DFT results

Task: estimate the r²SCAN result for V5Cr [Cmmm, no. 65].
Answer: average DOS within approximately ±0.4 eV of the Fermi level 1.357 states/eV per atom

Task: estimate the PET-OMat-S (machine-learned potential) result for Zr2NbTaN4 [Pmm2, no. 25].
Answer: VRH shear modulus G 137.7 GPa, Hill-averaged Young's modulus 352.9 GPa, ν_VRH 0.281, longitudinal sound velocity vl (polycrystalline) 6.984 km s⁻¹, transverse elastic wave velocity in the polycrystal 3.851 km s⁻¹ and Debye temperature ΘD from the average sound velocity 566.8 K

Q: What does r²SCAN give for BaLuTe2 [R-3m, no. 166]?
A: The bulk resistivity at room temperature is 26 micro-ohm cm.

Q: What does r²SCAN give for SrAl2C2 [P-3m1, no. 164]?
A: The average electron effective mass is 0.36 m_0.